First-principles data

Formula	Symmetry	Case	Method	Result
lithium titanosilicate (Li2TiSiO5)	P4/nmm, no. 129	-	r²SCAN	density 3.11 g/cm³; energy above competing phases -16 meV/atom; cohesive energy 5.92 eV/atom
BiSc3Te2	Cmcm	-	r2SCAN+rVV10	density 6.36 g/cm³; energy above competing phases -5 meV/atom; cohesive energy 4.58 eV/atom; states at Fermi level 0.51 per eV per atom
Cr47MnC48	P-62m, no. 189	-	r²SCAN	density 6.51 g/cm³; energy above competing phases 91 meV/atom; cohesive energy 5.46 eV/atom; states at Fermi level 0.29 per eV per atom
YSc15Ge32	Cm	-	r²SCAN	density 5.74 g/cm³; energy above competing phases 26 meV/atom; cohesive energy 4.51 eV/atom; states at Fermi level 0.40 per eV per atom
La2InBi4	P-4m2, no. 115	-	r2SCAN+rVV10	density 8.91 g/cm³; energy above competing phases 14 meV/atom; cohesive energy 3.79 eV/atom; states at Fermi level 0.26 per eV per atom
Cu2GeTe2S	Imm2, no. 44	-	r2SCAN+rVV10	density 5.76 g/cm³; energy above competing phases 57 meV/atom; cohesive energy 3.56 eV/atom; states at Fermi level 0.21 per eV per atom
Gd2Os	I4/mmm, no. 139	-	r2SCAN+rVV10	density 10.92 g/cm³; energy above competing phases 45 meV/atom; cohesive energy 5.86 eV/atom; states at Fermi level 0.43 per eV per atom
ZrZnAl2	P4/mmm, no. 123	spin-paired calculation	r²SCAN	density 5.23 g/cm³; cohesive energy 4.10 eV/atom; states at Fermi level 0.234 per eV per atom